With HSE06, we obtain for a neutral germanium-on-arsenic antisite (Ge_As) (site 4 of 4) in a sheet of GeAs₂ (48 atoms/cell) a thickness d from the bottommost to the topmost atom of 6.022 Å, an average outward relaxation of the first-neighbor shell around the defect of 0.075 Å and a largest displacement of a host atom of 0.094 Å.
With PBEsol+SOC, we obtain for the (101̄1) face of Mn₃Sn₂ (space group R3̄m) (t_film = 4.5 Å) (remark: not the ground state; doubtful) a density of states within about 0.2 eV of the Fermi energy of 1.521 states/eV per atom, a maximum local spin moment of 1.333 μB and a maximum absolute local orbital moment of 0.021 μB.
With PBEsol, we obtain for the (101̄0) face of Ca₅ZnPb₃ (space group P6₃/mcm) (t_film = 8.1 Å) an E_vac − EF of 3.98 eV.
Calculations on Hf₃Ti₂Ge₃ (space group P6₃/mcm) with HSE06 yield a density of states within about 0.4 eV of the Fermi energy of 0.381 states/eV per atom.
With BLYP, we obtain for Ag substituting for Rh (site 1 of 2) in La8Rh5Co (space group I-4) (1 in 10) (remark: doubtful: it includes the strain energy of another functional's geometry) a substitution energy of 1.07 eV.
Calculations on a neutral germanium vacancy (V_Ge) in CdIn₂GeN₄ (space group I4̄2m) (32 atoms/cell) with HSE06 yield a computed widest DOS gap near the Fermi level EF of 1.102 eV, a computed occupied-unoccupied gap of 1.102 eV, a net spin magnetic moment per cell of 4 μB and a maximum local spin moment of 0.617 μB.
With GLLB-SC, we obtain for B₈P₆SbAs (space group Amm2) a directionally averaged hole effective mass (harmonic mean) of 0.282 m₀.
With LDA, we obtain for a (010)-oriented slab of TaWMo₂ (around 9 Å in thickness, indices relative to the ordered structure's axes) a computed energy gap of 0.00 eV.